DFT results

| Crystal | Symmetry | System | Theory | Remark | Result |
|---|---|---|---|---|---|
| Al | - | (0001) slab, about 14 Å thick, with indium in place of the outermost aluminum | HSE06 hybrid DFT | doubtful | electronic DOS in a window of about ±0.2 eV centered on the Fermi energy 0.363 states/eV per atom |
| IrRh2In4 | No. 166 | - | r2SCAN meta-GGA | - | electronic DOS in a window of about ±0.2 eV centered on the Fermi energy 0.487 states/eV per atom |
| (110) Ni2AgAl3 surface | No. 123 | 10.2 Å slab | r2SCAN+rVV10 | doubtful | electronic DOS in a window of about ±0.2 eV centered on the Fermi energy 0.405 states/eV per atom |
| (11-20) LaNiSi2 surface | No. 166 | 3.9 Å slab | r2SCAN meta-GGA | - | electronic DOS in a window of about ±0.2 eV centered on the Fermi energy 0.873 states/eV per atom |
| ordered Hf0.4Zr0.6Se0.8Te1.2 | No. 8 | 2D sheet, number of layers: 1 | rev-vdW-DF2 | - | electronic DOS in a window of about ±0.2 eV centered on the Fermi energy 0.199 states/eV per atom |
| Ru2Co3Ni2 | Cm | (010) surface, 8.9 Å film | GGA-PBEsol | doubtful | electronic DOS in a window of about ±0.2 eV centered on the Fermi energy 1.620 states/eV per atom; spin polarisation in the vicinity of the Fermi level -18.08 %; highest spin moment of any atom 1.683 μB |
| Ta4Rh | I4/m | (110) surface, 5.0 Å film | HSE12+SOC | - | electronic DOS in a window of about ±0.2 eV centered on the Fermi energy 0.957 states/eV per atom |
| (001) AgIn4 surface | No. 87 | 4.9 Å slab | GGA-PBEsol | doubtful | electronic DOS in a window of about ±0.2 eV centered on the Fermi energy 0.664 states/eV per atom |
| (110) ordered Hf1.5Zr0.5Rh surface | No. 123 | 4.6 Å slab | BEEF-vdW | - | electronic DOS in a window of about ±0.2 eV centered on the Fermi energy 0.915 states/eV per atom |
| TiNbCN | C2/m | (110) surface, 7.8 Å film | r2SCAN+rVV10 | - | electronic DOS in a window of about ±0.2 eV centered on the Fermi energy 0.370 states/eV per atom |
| (110) Sc2NiIn surface | No. 123 | 6.7 Å slab | GGA-PBEsol | doubtful | electronic DOS in a window of about ±0.2 eV centered on the Fermi energy 0.800 states/eV per atom |
| CrFe5Al4 | P4/mmm | (101) surface, 11.0 Å film | GGA-PBEsol | doubtful | electronic DOS in a window of about ±0.2 eV centered on the Fermi energy 0.936 states/eV per atom; spin polarisation in the vicinity of the Fermi level -21.93 %; highest spin moment of any atom 2.683 μB |
| NbCoAl | Pnma | (010) surface, 7.7 Å film | GGA-PBEsol | - | electronic DOS in a window of about ±0.2 eV centered on the Fermi energy 0.745 states/eV per atom |
| In2Te | No. 164 | - | GGA-PBEsol | - | electronic DOS in a window of about ±0.2 eV centered on the Fermi energy 0.346 states/eV per atom; ⟨v_F⟩ 8.171 10⁵ m/s |
| VCoNi2Si5 | No. 44 | - | HISS | doubtful: the average over energy may be far from the value at the Fermi level itself, and can even change the other way | electronic DOS in a window of about ±0.2 eV centered on the Fermi energy 0.182 states/eV per atom |
| TiPt3 | I4/mmm | (100) surface, 3.9 Å film | HSE06 hybrid DFT | - | electronic DOS in a window of about ±0.2 eV centered on the Fermi energy 0.361 states/eV per atom |